Computed values

When Fe2Ga2S5 (space group P63/mmc) is calculated with r2SCAN+rVV10, the mean Bader charge (Fe) is 1.09 e and the mean Bader charge (S) is -0.95 e.

We ran r²SCAN on orthorhombic Zn5Ag4La2 (space group No. 69) and found that its mean Bader charge (La) is 1.50 e, its mean Bader charge (Ag) is -0.62 e and its mean Bader charge (Zn) is -0.10 e.

We ran r²SCAN on monoclinic RuNb6Ti2 (space group No. 12) and found that its mean Bader charge (Ti) is 0.98 e, its mean Bader charge (Nb) is -0.04 e and its mean Bader charge (Ru) is -1.74 e.

When NiRhP6 (space group C2/m) is calculated with r²SCAN, the mean Bader charge (Ni) is 0.23 e, the mean Bader charge (Rh) is 0.00 e and the mean Bader charge (P) is -0.04 e.

When C14H17N3O4 (space group P-1) is calculated with r2SCAN+rVV10, the mean Bader charge (C) is 0.46 e, the mean Bader charge (H) is 0.14 e, the mean Bader charge (O) is -1.21 e and the mean Bader charge (N) is -1.34 e.

We ran r²SCAN on Y3Ni2Sn4 (space group C2/m) and found that its mean Bader charge (Y) is 1.59 e, its mean Bader charge (Ni) is -0.61 e and its mean Bader charge (Sn) is -0.89 e.

We ran r²SCAN on triclinic SrAl2P4O14 (space group No. 2) and found that its mean Bader charge (Sr) is 1.72 e, its mean Bader charge (Al) is 2.63 e, its mean Bader charge (P) is 3.90 e and its mean Bader charge (O) is -1.61 e.

When BaScTe3 (space group Pnma) is calculated with r2SCAN+rVV10, the mean Bader charge (Ba) is 1.38 e, the mean Bader charge (Sc) is 1.67 e and the mean Bader charge (Te) is -1.02 e.

We ran r²SCAN on tetragonal Ga2Nb (space group No. 141) and found that its mean Bader charge (Nb) is 0.74 e and its mean Bader charge (Ga) is -0.37 e.

When monoclinic VRbS2 (space group No. 15) is calculated with r2SCAN+rVV10, the mean Bader charge (Rb) is 0.84 e, the mean Bader charge (V) is 1.39 e and the mean Bader charge (S) is -1.11 e.

When cubic AlAu6Sr2 (space group No. 225) is calculated with r²SCAN, the mean Bader charge (Sr) is 1.48 e, the mean Bader charge (Au) is -0.83 e and the mean Bader charge (Al) is 2.02 e.

We ran r²SCAN on hexagonal Nb4C3P (space group No. 194) and found that its mean Bader charge (Nb) is 1.69 e, its mean Bader charge (C) is -1.84 e and its mean Bader charge (P) is -1.25 e.

When Rb2HgF6 (space group Fm-3m) is calculated with r²SCAN, the mean Bader charge (Rb) is 0.92 e, the mean Bader charge (Hg) is 1.75 e and the mean Bader charge (F) is -0.60 e.

We ran r²SCAN on cubic Sc6MgS8 (space group No. 225) and found that its mean Bader charge (Mg) is 1.70 e, its mean Bader charge (Sc) is 1.72 e and its mean Bader charge (S) is -1.50 e.

When orthorhombic Cr4Sc2Si5 (space group No. 72) is calculated with r²SCAN, the mean Bader charge (Sc) is 1.47 e, the mean Bader charge (Cr) is 0.43 e and the mean Bader charge (Si) is -0.93 e.

We ran r²SCAN on tetragonal Zn4Mg4Ba (space group No. 137) and found that its mean Bader charge (Ba) is 1.23 e, its mean Bader charge (Mg) is 1.38 e and its mean Bader charge (Zn) is -1.69 e.

When Ti3O (space group P-31c) is calculated with r²SCAN, the mean Bader charge (Ti) is 0.49 e and the mean Bader charge (O) is -1.48 e.

We ran r²SCAN on orthorhombic Co6WTi (space group No. 65) and found that its mean Bader charge (Ti) is 1.40 e, its mean Bader charge (W) is 0.72 e and its mean Bader charge (Co) is -0.35 e.

We ran r²SCAN on orthorhombic In3Zr3Sc2 (space group No. 47) and found that its mean Bader charge (Sc) is 1.27 e, its mean Bader charge (Zr) is 0.40 e and its mean Bader charge (In) is -1.24 e.

When orthorhombic TaFe2Si (space group No. 63) is calculated with r²SCAN, the mean Bader charge (Fe) is -0.29 e, the mean Bader charge (Ta) is 1.14 e and the mean Bader charge (Si) is -0.56 e.

When bixbyite yttrium oxide is calculated with r²SCAN, the mean Bader charge (Y) is 2.21 e and the mean Bader charge (O) is -1.47 e.

We ran r2SCAN+rVV10 on monoclinic SnCuBiSe3 (space group No. 11) and found that its mean Bader charge (Bi) is 1.13 e, its mean Bader charge (Cu) is 0.32 e, its mean Bader charge (Sn) is 0.96 e and its mean Bader charge (Se) is -0.80 e.

We ran r²SCAN on HfPd3Zn2 (space group P-3m1) and found that its mean Bader charge (Hf) is 1.80 e, its mean Bader charge (Pd) is -0.82 e and its mean Bader charge (Zn) is 0.33 e.

When CsRb2Bi2Cl9 (space group P-3m1) is calculated with r2SCAN+rVV10, the mean Bader charge (Cs) is 0.89 e, the mean Bader charge (Rb) is 0.90 e, the mean Bader charge (Bi) is 1.71 e and the mean Bader charge (Cl) is -0.68 e.

We ran r²SCAN on tetragonal CuPd3Zr2 (space group No. 99) and found that its mean Bader charge (Zr) is 1.70 e, its mean Bader charge (Pd) is -0.98 e and its mean Bader charge (Cu) is -0.47 e.

When monoclinic C4H8CuN4O8 (space group No. 15) is calculated with r2SCAN+rVV10, the mean Bader charge (Cu) is 1.25 e, the mean Bader charge (C) is 0.57 e, the mean Bader charge (O) is -0.74 e, the mean Bader charge (N) is -0.21 e and the mean Bader charge (H) is 0.41 e.

When orthorhombic Sn6FeY2 (space group No. 65) is calculated with r²SCAN, the mean Bader charge (Y) is 1.56 e, the mean Bader charge (Fe) is -0.09 e and the mean Bader charge (Sn) is -0.51 e.

We ran r²SCAN on tetragonal Ta3Cr5N4 (space group No. 99) and found that its mean Bader charge (Cr) is 0.39 e, its mean Bader charge (Ta) is 1.68 e and its mean Bader charge (N) is -1.75 e.

When orthorhombic thallium calcium bromide (space group No. 63) is calculated with r2SCAN+rVV10, the mean Bader charge (Tl) is 0.71 e, the mean Bader charge (Ca) is 1.56 e and the mean Bader charge (Br) is -0.76 e.

We ran r²SCAN on CaLa3Ru (space group P1) and found that its mean Bader charge (Ca) is 0.96 e, its mean Bader charge (La) is 0.34 e and its mean Bader charge (Ru) is -1.98 e.

We ran r2SCAN+rVV10 on monoclinic C2H8Li2N8O8 (space group No. 15) and found that its mean Bader charge (Li) is 0.91 e, its mean Bader charge (C) is 1.55 e, its mean Bader charge (O) is -0.93 e, its mean Bader charge (N) is -0.31 e and its mean Bader charge (H) is 0.62 e.

When rhombohedral AuCa2Si (space group No. 160) is calculated with r2SCAN+rVV10, the mean Bader charge (Ca) is 1.03 e, the mean Bader charge (Au) is -1.68 e and the mean Bader charge (Si) is -0.38 e.